Calculated properties

r2SCAN run on NiCaSi [P21/c, No. 14] finished: ħω_p = 2.58 eV, √⟨v_F²⟩ = 4.06 ×10⁵ m/s, λ × ρ_0 = 31.7 ×10⁻¹⁶ Ω m², min. plasma freq. = 2.01 eV, ω_p,max = 2.83 eV, best-axis ρλ = 25.4 ×10⁻¹⁶ Ω m²
r2SCAN run on Ni20Sc3P6 [Fm-3m, No. 225] finished: ħω_p = 2.02 eV, √⟨v_F²⟩ = 2.07 ×10⁵ m/s, λ × ρ_0 = 26.4 ×10⁻¹⁶ Ω m²
r2SCAN run on In3PtLa2 [P63/mmc, No. 194] finished: ħω_p = 3.29 eV, √⟨v_F²⟩ = 4.70 ×10⁵ m/s, λ × ρ_0 = 23.0 ×10⁻¹⁶ Ω m², min. plasma freq. = 3.03 eV, ω_p,max = 3.76 eV, best-axis ρλ = 15.1 ×10⁻¹⁶ Ω m²
r2SCAN run on Ni3Au2In2 [R-3m] finished: ħω_p = 5.76 eV, √⟨v_F²⟩ = 6.10 ×10⁵ m/s, λ × ρ_0 = 9.22 ×10⁻¹⁶ Ω m², min. plasma freq. = 5.61 eV, ω_p,max = 5.84 eV, best-axis ρλ = 9.18 ×10⁻¹⁶ Ω m²
r2SCAN run on Sn4NiFe [P4/mcc, No. 124] finished: ħω_p = 4.43 eV, √⟨v_F²⟩ = 6.66 ×10⁵ m/s, λ × ρ_0 = 18.4 ×10⁻¹⁶ Ω m², min. plasma freq. = 4.40 eV, ω_p,max = 4.45 eV, best-axis ρλ = 18.1 ×10⁻¹⁶ Ω m²
r2SCAN run on Cr2Ni9Sb [P4/mmm] finished: ħω_p = 2.57 eV, √⟨v_F²⟩ = 1.88 ×10⁵ m/s, λ × ρ_0 = 15.6 ×10⁻¹⁶ Ω m², min. plasma freq. = 1.99 eV, ω_p,max = 2.82 eV, best-axis ρλ = 12.9 ×10⁻¹⁶ Ω m²
r2SCAN run on Al4NiTm [Cmcm, No. 63] finished: ħω_p = 4.47 eV, √⟨v_F²⟩ = 6.22 ×10⁵ m/s, λ × ρ_0 = 16.5 ×10⁻¹⁶ Ω m², min. plasma freq. = 2.83 eV, ω_p,max = 5.34 eV, best-axis ρλ = 12.0 ×10⁻¹⁶ Ω m²
r2SCAN run on Ni2Ge [Pmmn, No. 59] finished: ħω_p = 4.23 eV, √⟨v_F²⟩ = 4.83 ×10⁵ m/s, λ × ρ_0 = 13.8 ×10⁻¹⁶ Ω m², min. plasma freq. = 3.09 eV, ω_p,max = 4.93 eV, best-axis ρλ = 11.1 ×10⁻¹⁶ Ω m²